BaPd4O8 (space group #166) was studied in DFT-HSE06, where its electronic density of states near the Fermi level (within about 0.4 eV) equals 0.609 states/eV per atom.
Hf2TaVS8 (space group #156) (lattice fixed to that of Hf2TaZrS8) was studied in vdW-DF2 (remark: doubtful), where its electronic density of states near the Fermi level (within about 0.4 eV) equals 0.455 states/eV per atom.